compound & space group & case & theory & remark & result \\
\hline
V8Co & I4/mmm & (110) surface, 12.3 Å film & GAM & - & vacuum work function 4.65 eV \\
F3OV & P2_1/c & sheet, 2-layer slab & LDA & - & calculated E_gap 3.35 eV \\
Li2TlAsS4 & I-42m & - & r²SCAN & - & unit-cell edge length a 6.634 Å; lattice constant c 8.245 Å \\
ordered Hf0.25Zr1.75Au2In & Amm2 & - & r2SCAN+rVV10 & - & formation energy per atom -0.61 eV per atom \\
LaPdCuSn2 & P21/m & (010) surface, 13.4 Å film & r²SCAN & - & vacuum work function 4.07 eV \\
CsIn5S8 & C2/m & neutral vacancy on the In sublattice (site 2 of 3), 28-atom host supercell & LDA & doubtful & net spin magnetisation per cell 0.332 Bohr magnetons; maximum atom-resolved spin moment 0.080 Bohr magnetons \\
InNiSb & F-43m & - & r²SCAN & - & formation energy per atom -0.18 eV per atom \\
AlGa5PSb5 & P1 & - & HISS & - & calculated width of the largest electronic gap close to E_F 0.521 eV; calculated HOMO-LUMO gap 0.521 eV \\